{"compound": "Sn2GeSiO8", "space_group": "Pmmm", "method": "GGA-PBE", "cell parameter a [Å]": 3.035, "lattice constant b [Å]": 6.424, "cell length c [Å]": 6.579, "D_calc [g/cc]": 6.035, "average nearest-neighbor distance [Å]": 1.902}
{"compound": "TaCuAl", "space_group": "Amm2", "system": "P = 4 GPa", "method": "r²SCAN", "cell parameter a [Å]": 7.974, "lattice constant b [Å]": 4.996, "cell length c [Å]": 8.467, "D_calc [g/cc]": 10.69, "average nearest-neighbor distance [Å]": 2.537, "minimum distance from Ta to its nearest neighbors [Å]": 2.828}